First-principles data

1. double perovskite Ca3WO6, N-on-O substitution, site 4e at 0.26 0.73 0.43: r2SCAN with HSE06 band edges zero phonon line (electron capture at charge 0) 2.78 eV, relaxation energy (electron capture at charge 0) 1.55 eV, mean phonon energy (electron capture at charge 0) 52 meV, lower bound on the Huang Rhys factor (electron capture at charge 0) 29.7, classical barrier to nonradiative capture (electron capture at charge 0) 0.25 eV, emission peak if radiative (electron capture at charge 0) 1.23 eV
2. normal spinel ZnFe2O4, (110) slab, outermost layer half a layer of O, subsurface half a layer of Fe, half a layer of O and ZnFeO2: r2SCAN+U moment within spheres of topmost atoms (Fe) 3.56 μB
3. GaSbTe3 (P2_1/m): r2SCAN+rVV10 layer ionisation energy 4.92 eV, layer electron affinity 4.53 eV, layer thickness between outermost nuclei 8.39 Å, layer strain when freed 0.0 %, layer spacing in the crystal 11.39 Å, shortest contact between layers 3.91 Å
4. RbK2PdF5 (P4/mbm), (110) slab, outermost layer half a layer of Rb2F2, subsurface K: r2SCAN meta-GGA outer atoms move out from slab middle (Rb) -0.10 Å, outer atoms move out from slab middle (F) 0.02 Å
5. NaBa3TaO6 (R-3c), O vacancy, in the growth that favours it most: r2SCAN with HSE06 band edges (remark: further charges may be stable) formation energy with Fermi level at valence band top (charge +2) -5.94 eV, formation energy with Fermi level at valence band top (charge +1) -2.88 eV, formation energy with Fermi level at valence band top (charge 0) 1.26 eV
6. Sc5Sb4Te (I4/m), (100) slab, outermost layer ScSb, subsurface ScSb and ScTe: r2SCAN+rVV10 outer atoms move out from slab middle (Sc) -0.14 Å, outer atoms move out from slab middle (Sb) 0.16 Å
7. ordered ZnTe0.25Se0.75 (R3m), Se vacancy, site 3a at 0 0 0.56: HSE06 hybrid DFT (remark: further charges may be stable) transition level above valence band (+2/0) 0.61 eV, transition level below conduction band (+2/0) 0.91 eV, transition level above valence band (0/-2) 1.46 eV, transition level below conduction band (0/-2) 0.06 eV
8. Pt3Ge2 (Pnma), (010) surface, ending in Ge over 2 Pt: r2SCAN meta-GGA surface energy 1.6 J/m²
9. α-NdB3O6, F-on-O substitution, site 8f at 0.2 0.41 0.5: r2SCAN with HSE06 band edges (remark: 4f levels left out) transition level above valence band (+1/-1) 4.99 eV, transition level below conduction band (+1/-1) 2.39 eV
10. Sc5Rh (C2/m), (20-1) slab, outermost layer half a layer of Sc, subsurface Sc and Sc: r2SCAN meta-GGA tensile surface stress averaged over directions 0.9 N/m
11. Sr6Y2Al4O15 (C2), self-trapped hole: r2SCAN meta-GGA trapping energy 1.05 eV, level above valence band 2.40 eV, distortion energy 1.35 eV
12. ZrO2 (Pca2_1), interstitial Fe: r2SCAN with HSE06 band edges (remark: further charges may be stable) transition level above valence band (+1/0) 4.05 eV, transition level below conduction band (+1/0) 1.44 eV, transition level above valence band (0/-1) 4.19 eV, transition level below conduction band (0/-1) 1.31 eV
13. Mg2ZnSe2S (Cmc2_1), Al-on-Mg substitution: DD-RSH-CAM (remark: further charges may be stable) transition level above valence band (+1/-1) 4.15 eV, transition level below conduction band (+1/-1) 0.24 eV
14. monoclinic HfO2 (P2_1/c), defect pair of interstitial N and a S-on-O substitution: r2SCAN meta-GGA (remark: S_O–N_i(+1) can rearrange into a lower defect; S_O–N_i(-1) can rearrange into a lower defect; S_O–N_i can rearrange into a lower defect; a level of S_O–N_i may be missing) transition level above valence band (+1/-1) 2.33 eV
15. LaMnIrSi2 (I-4m2), (103) surface, ending in Ir over Si: r2SCAN meta-GGA work function 4.0 eV
16. MgAl2S4 (R-3m), S-on-Al antisite defect: HSE06 hybrid DFT transition level above valence band (+1/0) 0.12 eV, transition level below conduction band (+1/0) 2.86 eV, transition level above valence band (0/-1) 0.87 eV, transition level below conduction band (0/-1) 2.11 eV, transition level above valence band (-1/-2) 2.10 eV, transition level below conduction band (-1/-2) 0.89 eV